| Formula | Case | Method | Remark | Ground-state intrinsic atomic orbital (IAO) charge on the aluminum atom [e] |
|---|---|---|---|---|
| a-Al2O3/1L-WSe2 heterostructure | Al atom (bonded to 5 O at 1.69 to 2.02 Å; 2.4 Å into the amorphous Al2O3 from the interface) in a stack | HSE06 on HSE06+D3(BJ) geometries | one small model of the interface | 1.28 |
| amorphous Al2O3 on an amorphous InGa3Zn2O8 substrate | Al atom (bonded to 5 O at 1.77 to 2.06 Å; 3.4 Å into the amorphous Al2O3 from the interface) in a stack | DFT-HSE06 | one small model of the interface | 1.32 |